Simulation summary

Q: What does rev-vdW-DF2 give for cyclo[CH(SiH)CHCHCHCH]* → (Cp)* + SiH* on the Mo/Si-terminated tetragonal MoSi2(110) surface?
A: The breaking Si-C bond distance at the TS is 2.43 Å, the magnitude of the imaginary vibrational wavenumber at the saddle point, slab kept rigid is 140 cm^-1, the q_ads(TS), net Bader charge is -0.93 e and the zero-point energy correction to the forward activation energy is -0.03 eV.